{"compound": "AlGePo", "space_group": "R3̄m", "method": "r2SCAN+rVV10 shifted to the HSE06 gap", "refractive index for 589 nm light polarised normal to the c axis": 3.69, "n_c(589 nm)": 3.55}
{"compound": "inverse spinel Mg2SnO4", "space_group": "Imma", "method": "r2SCAN", "elastic modulus c11 [GPa]": 235, "elastic modulus c12 [GPa]": 67.6, "elastic modulus c13 [GPa]": 110, "elastic modulus c22 [GPa]": 301, "elastic modulus c23 [GPa]": 114, "elastic modulus c33 [GPa]": 207}
{"compound": "Rb₃Bi₃ZrS₈", "space_group": "R3̄m", "method": "r2SCAN+rVV10", "average volume of rubidium atoms by Bader partitioning [Å³]": 27.8, "average volume of bismuth atoms by Bader partitioning [Å³]": 21.9, "average volume of zirconium atoms by Bader partitioning [Å³]": 12.9, "average volume of sulfur atoms by Bader partitioning [Å³]": 31.9}
{"compound": "CoBe₃", "space_group": "I4/mmm", "method": "r2SCAN", "unscreened Drude plasma energy [eV]": 4.76, "smallest principal value of unscreened ħω_p [eV]": 3.43, "energy of the lowest plasmon mode [eV]": 21.01, "solar absorptance of an opaque sample [%]": 47, "T_vis of a 10 nm film [%]": 23, "hyperbolic bandwidth [eV]": 0.19}
{"compound": "La₂Pd₃Ga₄Al", "space_group": "P4̄m2", "method": "r2SCAN", "Pd–Ga nearest-neighbor distance [Å]": 2.52, "Ga–Al nearest-neighbor distance [Å]": 2.60, "La–Pd nearest-neighbor distance [Å]": 3.30}
{"compound": "KSrI₂Br", "space_group": "Cmcm", "method": "r2SCAN+rVV10 shifted to the HSE06 gap", "zero-frequency electronic refractive index": 1.81, "electronic dielectric constant": 3.29, "refractive index at a wavelength of 589 nm": 1.86, "Δn (long-wavelength limit)": 0.034, "Δn at 589 nm": 0.040, "Abbe number V_d": 28}
{"compound": "Ca2PdF6", "space_group": "P42/mnm", "method": "r2SCAN", "V_zz(Ca) [×10²¹ V/m²]": 2.49, "asymmetry parameter of the electric field gradient at Ca": 0.37, "unsigned quadrupole coupling constant (QCC) of Ca [MHz]": 2.45, "frequency of the uppermost Ca NQR line [MHz]": 0.518}
{"compound": "KInPaCl6", "space_group": "P-31c", "method": "r2SCAN+rVV10", "K 3p PDOS per atom integrated over occupied states": 6.0, "potassium 3p band centre (filled states only, valence band top at zero) [eV]": -14.02, "In 5s PDOS per atom integrated over occupied states": 1.9, "indium 5s band centre (filled states only, valence band top at zero) [eV]": -3.34, "In 5p PDOS per atom integrated over occupied states": 0.7, "Pa 6d PDOS per atom integrated over occupied states": 2.1}
{"compound": "TlSc₂I₆", "space_group": "C2/m", "method": "r2SCAN+rVV10", "density of states effective mass for electrons [m_e]": 2.4, "effective DOS N_c (T = 300 K) [cm⁻³]": 9.1e+19, "energy offset of the next same-spin conduction band [eV]": 0.09, "m_h* [m_e]": 7.5, "valence band DOS mass [m_e]": 11, "effective density of states at the valence band edge at room temperature [cm⁻³]": 8.9e+20}
{"compound": "LuCu₂O₄", "space_group": "C2/c", "method": "r2SCAN", "splitting between the top valence band and the next same-spin band [eV]": 0.85}
{"compound": "NbBi₂", "space_group": "I4/mcm", "method": "r2SCAN+rVV10", "Nb 4d PDOS per atom integrated over occupied states": 4.4, "occupied Nb 4d band centre relative to E_F [eV]": -2.32, "Bi 6s PDOS per atom integrated over occupied states": 1.7, "occupied Bi 6s band centre relative to E_F [eV]": -11.38, "Bi 6p PDOS per atom integrated over occupied states": 3.2, "occupied Bi 6p band centre relative to E_F [eV]": -3.37}
{"compound": "FrMnF₃", "space_group": "R3̄m", "method": "r2SCAN+U", "net spin moment [μ_B/atom]": 0.00}